Crystal; Symmetry; System; Theory; Remark; Result
clean (110) surface of tungsten; -; "C atom (in C6H17N3Si; bonded to 2 H and N, and to 3 W of the surface) of reacted SiH(NMe2)3 (split into C6H18N3Si (on W) and H (on W)), coverage 0.88 per nm²"; RPBE ΔSCF on r²SCAN+rVV10 geometries; "its lab check passed, but had no case like this; other products may be lower"; E_B(C 1s) (E_F = 0, calibrated to one experimental line) 285.42 eV
the gas-phase reaction GaMe2(OAc) → GaMe2 + OAc; -; -; a collision-limit estimate on ωB97M(2)//PBE0-D3(BJ); not checked against measurements; "maximum possible log10 k∞ at 200 °C, k∞ in s⁻¹ -35.0; maximum possible log10 k∞ at 300 °C, k∞ in s⁻¹ -25.5; maximum possible log10 k∞ at 400 °C, k∞ in s⁻¹ -18.8"
P4mm-PbTiO₃ (bulk crystal); -; at -3% biaxial strain in its (001) plane; TASK on r²SCAN+rVV10 geometries; not checked against measurements; calculated E_g 2.62 eV
m-HfO₂; -; W replacing Hf, in its lowest form at each charge; r²SCAN; not checked against measurements; "transition level ε(+1/0) measured from the VBM 2.80 eV; pressure coefficient of the (+1/0) charge transition level with respect to the valence band edge 14 meV/GPa; pressure derivative of the (+1/0) level depth below the conduction-band minimum -8 meV/GPa"
Ce-substituted Pca2₁ ZrO₂, 6.25% of cation sites; -; (111) film at +1% biaxial strain, one quasi-random Zr30Ce2O64 cell, single domain, axis 1 the long one and 3 along the polarization as counted from fluorite; PBEsol; not checked against measurements; "elastic stiffness coefficient c11 (Voigt notation) 323 GPa; elastic stiffness coefficient c22 (Voigt notation) 363 GPa; elastic stiffness coefficient c33 (Voigt notation) 355 GPa; elastic stiffness coefficient c23 (Voigt notation) 122 GPa; elastic stiffness coefficient c13 (Voigt notation) 100 GPa; elastic stiffness coefficient c12 (Voigt notation) 128 GPa"
GaN:Si (P6_3mc, N_Si = 6.1×10²⁰ cm⁻³, substitutional on 1.39% of the Ga sublattice); -; periodic array of neutral dopants, at the undoped r2SCAN lattice, no spin-orbit coupling; LAK on r²SCAN geometries; not checked against measurements; Fermi energy measured from the bottom of the conduction band in the dopant-free host with as many added electrons and a uniform neutralizing background 0.931 eV
ZrB₂; P6/mmm, No. 191; migration of the H interstitial, no tunneling, in the fastest direction, within the (001) plane, under 1 bar of H2, as if the solution stayed dilute and no compound formed; RPBE + harmonic transition-state theory on rescaled r²SCAN geometries and vibrations; not checked against measurements; "common logarithm of the permeability coefficient in atoms per metre per second at 100 °C -9.0; common logarithm of the permeability coefficient in atoms per metre per second at 400 °C 3.5; common logarithm of the permeability coefficient in atoms per metre per second at 800 °C 9.2"
gas-phase reaction [B(vinyl)Cl2]2 → 2 B(vinyl)Cl2; -; -; CCSD(T)//PBE0-D3(BJ); "not checked against measurements; the dimer is a loose pair"; ΔH_diss(298 K) 14.6 kJ/mol
Si–N bond cleavage by F⁻ in the silicon nitride cluster model Si(NH₂)₂F-NHSiH₃ in aqueous solution; -; 6 further explicit waters, etchant at 1 mol/L, associative path; ωB97M-V/SMD//B3LYP-D4; "this method missed its lab check; the change with temperature is unreliable; probably overstates the barrier, as another protonated group would leave first; ωB97M-V's Si-N barriers are far below those from measured etch rates"; "ΔG‡ at 80 °C (maximum rise in G from the reactants or any prior minimum) 65.9 kJ/mol; log10 of the pseudo-first-order Eyring rate constant per bond in s⁻¹ at 80 °C and 1 mol/L etchant 3.1"
regular In-O bonding site near the all-amorphous interface of Al₂O₃ on InGaZn₄O₇; -; 2.0 Å into the amorphous InGaZn4O7 from interface 2, total charge 0, reaction: among the atoms of In-O + HF, a step that breaks In-O, Zn-F, Zn-O, Zn-O, O-H and Al-O and forms In-F, Zn-O, Zn-O, Zn-F, O-Al, Al-O and O-H; HSE06; "one path at one site in one model; a more direct path may be much lower; not checked against measurements"; "forward barrier height 0.51 eV; reverse energy barrier 1.18 eV"
amorphous In-Ga-Zn oxide (In:Ga:Zn = 1:3:6); -; "O atom (neighbours Ga at 1.86 Å (which has 3 O), Ga at 1.90 Å (4 O), Zn at 2.15 Å (5 O), Zn at 2.22 Å (4 O); 2.67 Å from the defect) at an O vacancy (charge +1; the missing O was bonded to 1 In, 1 Ga and 2 Zn; nearest metals Ga at 1.9 Å, Zn at 2.0 Å, Zn at 2.3 Å, In at 2.8 Å and Ga at 3.5 Å)"; HSE06 on r²SCAN geometries; "not checked against measurements; a learned potential made the glass; this form is never the stable one in HSE06"; "isotropic hyperfine interaction constant of the ¹⁷O nucleus -69.7 MHz; smallest-magnitude principal value of the ¹⁷O hyperfine tensor -55.4 MHz; principal ¹⁷O HFCC (middle in magnitude) -56.0 MHz; ¹⁷O hyperfine principal value (largest in magnitude) -97.7 MHz"
reaction TiCpCl3* → Ti(cyclo[CCHCHCHCH])Cl3* + H* on Si-terminated C49-TiSi2(021) (axes a < c < b); -; -; optB88-vdW//rev-vdW-DF2; "the same calculation in rev-vdW-DF2 missed its lab check; further bonds break past the saddle"; "transition-state energy relative to the adsorbed reactant 0.91 eV; saddle-point energy with respect to the gaseous reactant 0.37 eV"
polar orthorhombic (Pca21) Hf0.5Zr0.5O2 with Y on 6.25% of the cation sites and compensating vacancies on 1.56% of the O sites; -; stress-free, one quasi-random Hf15Zr15Y2O63 cell, uniform polarization reversal through the tetragonal structure; r²SCAN; "the same calculation in r2SCAN+rVV10 missed its lab check; real films switch at far lower fields"; "ideal coercive field from the steepest point of the switching energy profile, forward 11.3 MV/cm; backward intrinsic coercive field (maximum-slope estimate from the switching path) 8.4 MV/cm"
one Nb atom on a substrate-free 1H-NbS₂ single layer with an isolated S vacancy in the upper atomic plane of S; -; at the transition state for passing through; rev-vdW-DF2; -; "Δz from the sheet mid-plane (positive upward) -0.85 Å; Nb Bader charge 1.44 e; μ_Nb (Hirshfeld) 0.00 μB; M_tot 0 μB; minimum Nb–S distance 2.34 Å; closest Nb-Nb contact 2.83 Å"
Mn impurity at the hcp Ru (10-12)[1-210] symmetric tilt GB; -; substituting for Ru, 5.84 solute atoms per nm²; LDA; the functionals differ on the solute's moment; μ(Mn solute) 0.00 μB
bare anatase TiO2(001); -; etch step CHF3(g) → CF2 (near the surface, with no covalent bond to it) + F (on 1 Ti) + H (on 1 O) (CHF3 breaking its C-F bond), 1.28 nm² cell; RPBE//r²SCAN+rVV10; not checked against measurements; "ΔE_ads before reaction (negative if bound) 0.09 eV; E(product) − E(separated reactants) 0.43 eV"
gaseous Ti(OEt)4⁻; -; doublet, anion of: tetraethoxotitanium; ωB97X-D3(BJ); -; "length of the shortest bond between central Ti and ligand O 1.909 Å; max. central atom-ligand distance d(Ti-O) 1.936 Å; smallest oxygen–titanium–oxygen angle 103 deg; widest angle at titanium between two Ti–O bonds 117 deg"
AlNi₃; Pm-3m, No. 221; interstitial H, most stable site, H next to 6 Ni, H taken from H2 gas; r²SCAN+rVV10 on rescaled r²SCAN geometries; "not checked against measurements; run without spin, though r2SCAN would give the crystal moments"; "dissolution energy neglecting zero-point vibrations -0.51 eV; ΔE_sol (with r2SCAN ZPE correction) -0.48 eV"
InGaZnO₄ (amorphous, low density, 5.24 g/cm³); -; "O atom (bonded to 3 In and 1 Ga; 3.06 Å from the defect) at interstitial H (charge +1; as a hydroxyl; nearest metals Zn at 2.4 Å, Zn at 2.4 Å, In at 2.7 Å, In at 2.7 Å and In at 2.7 Å)"; HSE06 on r²SCAN geometries; "such values missed their lab check; a learned potential made the glass"; ¹⁷O C_Q -2.49 MHz
Y,Ce-codoped m-Hf₀.₅Zr₀.₅O₂ (P21/c), 6.25% Y and 3.12% Ce per cation site, compensating V_O on 1.56% of O sites; -; stress-free, one quasi-random Zr15Hf14Y2CeO63 cell; r²SCAN+rVV10; -; "min(a_pc, b_pc, c_pc) 5.160 Å; length of the middle pseudocubic axis 5.220 Å; max(a_pc, b_pc, c_pc) 5.317 Å"
gaseous Si(OMe)3(OiPr)⁺; -; doublet, cation of: isopropoxytrimethoxysilane; ωB97X-D3(BJ); -; "Si partial atomic charge (Hirshfeld) 0.61 e; q_min (Hirshfeld, one OMe ligand) -0.05 e; maximum methoxo ligand charge (Hirshfeld) -0.04 e; Hirshfeld charge on the isopropoxide ligand 0.51 e; Hirshfeld spin density on Si 0.01; lowest Hirshfeld spin population on any one OMe ligand 0.00"
(001) SnF₄ surface; -; ligand transfer F* + SiCl2(CH3)2 → Cl* + SiFCl(CH3)2, which hands Cl to a top Sn atom (originally bonded to 6 F), 1.65 nm² cell; transition-state theory on HSE06-D3(BJ)//r²SCAN+rVV10; "r2SCAN+rVV10 missed its lab check on barriers; a higher saddle may lie on the way"; "base-10 logarithm of the forward rate per unoccupied site in s⁻¹, from the gas at 1 Torr, 150 °C -6.6; base-10 logarithm of the forward rate per unoccupied site in s⁻¹, from the gas at 1 Torr, 250 °C -5.4; base-10 logarithm of the forward rate per unoccupied site in s⁻¹, from the gas at 1 Torr, 350 °C -4.6; common logarithm of the elementary-step rate constant in s⁻¹ at 150 °C, referenced to the adsorbed state 5.1; common logarithm of the elementary-step rate constant in s⁻¹ at 250 °C, referenced to the adsorbed state 6.6"
beta-Ga2O3; C2/m; Sb on Ga's site, charge +2, on the Ga site with 6 O at 1.94 to 2.07 Å, atom: O with 2 Ga at 1.89 to 2.03 Å and 1 Sb at 1.97 Å, 2.0 Å from the defect; PBEsol ΔSCF on r²SCAN geometries; such values missed their lab check; "ΔE_B(O 1s) relative to the same site in the perfect lattice 1.48 eV; O 1s core-level binding energy shift relative to the average over O sites in the perfect crystal 1.26 eV"
OH-terminated amorphous SiO₂ (4.1 OH nm⁻²); -; "reaction O-H* + Hf(NMe2)4 → O-Hf(NMe2)3* + HNMe2 (Hf(NMe2)4 = tetrakis(dimethylamido)hafnium) at a full inhibitor layer of 1,3-diisopropylimidazol-2-ylidene (bound by IiPr + H* → C9H17N2*; 0.7 per nm²), 1.45 nm² cell, gas at 10 Pa"; transition-state theory on ωB97M-V//r²SCAN+rVV10; "not checked against measurements; from a constrained structure, not a true saddle; one patch of a glass that a learned potential made; the slab has a lower form; with estimated vibrations"; "base-10 logarithm of the per-site net rate in s⁻¹ at 150 °C, assuming no competing reactions 4.1; base-10 logarithm of the per-site net rate in s⁻¹ at 250 °C, assuming no competing reactions 4.0; base-10 logarithm of the per-site net rate in s⁻¹ at 350 °C, assuming no competing reactions 3.1"
wet-etch step in which H₃PO₄ and H₃O⁺ in water jointly break the Si-O bond of the SiO₂ cluster model Si(OH)₃-OSiH₃; -; 3 further explicit waters, etchant at 1 mol/L, its parts already together, associative path; ωB97M-V/C-PCM//B3LYP-D4; "this method missed its lab check; the change with temperature is unreliable; a lower path may exist"; "common logarithm of the transition-state theory (TST) rate per bond per second with 1 molar pre-associated etchant at 80 °C -0.6; common logarithm of the transition-state theory (TST) rate per bond per second with 1 molar pre-associated etchant at 160 °C -0.1"
gas-phase dissociative electron attachment e⁻ + GeH2Me2 → GeH2Me⁻ + CH3; -; -; r²SCAN-D4//ωB97X-D3(BJ); not checked against measurements; thermochemical threshold at 0 K 1.76 eV
amorphous WO3 with 4.1 OH per nm² (a model of tungsten's native oxide); -; reaction butanal → C4H7O* + H* (by C-H scission), 1.46 nm² cell; r²SCAN+rVV10; "an unconfirmed saddle; its electronic state is in doubt; one patch of a glass that a learned potential made"; "transition-state Bader charge of the reacting C atom 1.01 e; transition-state Bader charge of the reacting H atom 0.55 e"
near-interfacial Si DB (back bonds to 2 O and 1 Si) in the SiO₂/Si₀.₇₅Ge₀.₂₅(110) structure with Si₀.₇₅Ge₀.₂₅ constrained in-plane to the Si lattice; -; 1.4 Å into the amorphous SiO2 from interface 1, total charge 0, reaction: Si• + HF → Si-F + H; LC-ωPBE + transition-state theory with a kT/h prefactor; "one path at one site in one model; not checked against measurements"; "log10 k_f (k_f in s⁻¹, ZPE-corrected) at 125 °C 4.0; log10 k_f (k_f in s⁻¹, ZPE-corrected) at 400 °C 7.9; log10 of the ZPE-corrected reverse rate constant in s⁻¹ at 125 °C -12.1; log10 of the ZPE-corrected reverse rate constant in s⁻¹ at 400 °C -1.6"
two-atom system of uncharged Na and Xe in free space; -; lowest electronic state found, classical scattering by the repulsive part of the potential, by centre-of-mass energy; scalar-relativistic MP2; "not checked against measurements; the basis may hold a barely bound electron too tightly"; diffusion cross section at 3000 eV 0.526 Å²
antipolar orthorhombic (Pbca) ZrO₂ doped with 3.12 cat.% C; -; stress-free, one quasi-random Zr31CO64 cell; LDA; not checked against measurements; total energy difference with respect to the polar Pca2_1 polymorph -9.3 meV per formula unit
Si2H6 adsorbed on Si-terminated tetragonal MoSi2(112) precovered with 12.1 O per nm²; -; 1.24 nm² cell; rev-vdW-DF2; "this method missed its lab check on clean surfaces; the surface itself rearranges; the layer has a lower arrangement that the search missed; may include a further rebuilding of the surface"; binding energy to the surface (negative if bound) -0.62 eV
AlMe3 adsorbed on bare Ge(111), with adatoms and rest atoms (2×2); -; coverage 0.60 per nm², intact; HSE06-D3//r²SCAN+rVV10; "the same calculation in r2SCAN+rVV10 missed its lab check; at best metastable, as a reacted form is lower in r2SCAN+rVV10"; adsorption energy relative to ½ Al2Me6 -0.57 eV